formula  symmetry  method  d ln ρ$_{e}$-ph/dT at room temperature (r2SCAN, SOC-corrected where applicable) [% per K]
Sc$_{5}$Sb$_{4}$S  I4/mmm  Ziman's formula (on r2SCAN's electron-phonon coupling, with PBEsol's spin-orbit correction)  0.344